Simulation summary

[PBEsol+D3(BJ)] Al2PAs (P-4m2), at 1 gigapascals: volume per atom = 20.8 Å3/atom
[r2SCAN] VCo3S4 (P-43m), lattice fixed to that of VCo3Se4 (remark: without LO-TO splitting): highest phonon wavenumber at q = 0 (without LO–TO splitting) = 468 cm⁻¹